Computed values

LDA gives a (100) slab of MgY2S3 (slab thickness ca. 8 Å, Miller indices {110} referred to the underlying cubic lattice) a density of electronic states g(E) within roughly 0.2 eV on either side of the Fermi level of 0.413 states/eV per atom.
PBEsol predicts that hexagonal BaZnSn [P63/mmc, no. 194] has a density of electronic states g(E) within roughly 0.2 eV on either side of the Fermi level of 0.277 states/eV per atom.
r²SCAN+rVV10 predicts that the (100) facet of orthorhombic HfNiSi3 [Cmmm, no. 65] (7.7 Å thick) has a density of electronic states g(E) within roughly 0.2 eV on either side of the Fermi level of 0.354 states/eV per atom.
r²SCAN gives the (111) facet of cubic Co3Ni [Pm-3m, no. 221] (4.0 Å thick) a density of electronic states g(E) within roughly 0.2 eV on either side of the Fermi level of 0.824 states/eV per atom, a spin polarization near the Fermi level of -65.94 % and a maximum site-projected spin moment of 2.068 μ_B.
PBEsol gives the (100) surface of SrCd2Ge2 [I4/mmm] (8.9 Å film) a density of electronic states g(E) within roughly 0.2 eV on either side of the Fermi level of 0.448 states/eV per atom.
HSE06 gives the (110) facet of tetragonal AgCu [P4/mmm, no. 123] (8.2 Å thick) (remark: doubtful) a density of electronic states g(E) within roughly 0.2 eV on either side of the Fermi level of 0.274 states/eV per atom.
vdW-DF3-opt1 gives the (110) facet of orthorhombic Ag2In3Bi [Fmm2, no. 42] (9.9 Å thick) a density of electronic states g(E) within roughly 0.2 eV on either side of the Fermi level of 0.381 states/eV per atom.
r²SCAN+SOC predicts that the (010) facet of orthorhombic Ta2WMo2 [Fmm2, no. 42] (6.8 Å thick) has a density of electronic states g(E) within roughly 0.2 eV on either side of the Fermi level of 0.931 states/eV per atom.
WC gives the (0001) facet of rhombohedral TiW3 [R-3m, no. 166] (4.6 Å thick) a density of electronic states g(E) within roughly 0.2 eV on either side of the Fermi level of 1.403 states/eV per atom.
rev-vdW-DF2 gives the (10-10) facet of trigonal LaZrPd2Sb2 [P-3m1, no. 164] (7.9 Å thick) a density of electronic states g(E) within roughly 0.2 eV on either side of the Fermi level of 0.584 states/eV per atom.
SCAN+rVV10 predicts that tetragonal HoMn2Si2 [I4/mmm, no. 139] has a density of electronic states g(E) within roughly 0.2 eV on either side of the Fermi level of 0.580 states/eV per atom, a spin polarization near the Fermi level of -37.45 % and a maximum site-projected spin moment of 3.904 μ_B.
BEEF-vdW predicts that the (110) facet of tetragonal ordered CaSnAs0.5P0.5 [P4mm, no. 99] (5.9 Å thick) (remark: doubtful) has a density of electronic states g(E) within roughly 0.2 eV on either side of the Fermi level of 0.412 states/eV per atom.
HISS predicts that the (100) facet of tetragonal BaRuIrGe2 [I-4m2, no. 119] (17.1 Å thick) has a density of electronic states g(E) within roughly 0.2 eV on either side of the Fermi level of 0.259 states/eV per atom.
PBEsol gives the (100) facet of tetragonal V7Cr [I4/mmm, no. 139] (6.2 Å thick) a density of electronic states g(E) within roughly 0.2 eV on either side of the Fermi level of 1.484 states/eV per atom.
HSE06 predicts that MgYAlGe2 [P3m1] has a density of electronic states g(E) within roughly 0.2 eV on either side of the Fermi level of 0.107 states/eV per atom.
r²SCAN+SOC predicts that rhombohedral Sc2SbTe [R-3m, no. 166] has a density of electronic states g(E) within roughly 0.2 eV on either side of the Fermi level of 0.526 states/eV per atom and an average electron speed at the Fermi level of 4.791 10⁵ m/s.